When ScTlSe2 [P6_3/mmc] is calculated with PET-OMAD-S (machine-learned potential), the C44 is 25.63 GPa, the Poisson's ratio from the Hill-averaged bulk and shear moduli is 0.275, the isotropic aggregate V_P is 3.432 km s⁻¹, the shear sound speed (polycrystalline) is 1.912 km s⁻¹ and the Debye temperature derived from elastic moduli is 217.2 K.
We ran GGA-PBEsol on CdZn2SSe2 [I-4m2] (remark: doubtful) and found that its ε_∞ (isotropic average) is 7.292 and its mean long-wavelength refractive index is 2.700.
When LiTaIrAl [F-43m] is calculated with LDA, the C44 is 149.6 GPa, the Poisson's ratio from the Hill-averaged bulk and shear moduli is 0.270, the isotropic aggregate V_P is 5.332 km s⁻¹, the shear sound speed (polycrystalline) is 2.995 km s⁻¹ and the Debye temperature derived from elastic moduli is 412.5 K.
We ran vdW-DF2 on Ba2ScAsS5O [I4mm] and found that its volume is 25.1 Å3/atom.
We ran MACE-MPA-0 (machine-learned potential) on C40 vanadium disilicide ((11-20) plane strained biaxially by -1%) and found that its strain energy is 4.217 meV atom⁻¹ and its ⟨σ_∥⟩ (tension positive) is -5.489 GPa.
When NiCu3In2 [P-3m1] is calculated with TM, the volume is 14.1 Å3/atom.
We ran r²SCAN on BaSr2CaTe4 [P2/m] ((100) plane strained biaxially by +1%) (remark: without LO-TO splitting) and found that its top zone-centre optical mode is 164 1/cm.
We ran r2SCAN+SOC on BaMgPd2Zn2 [P-3m1] and found that its volume is 21.5 Å3/atom.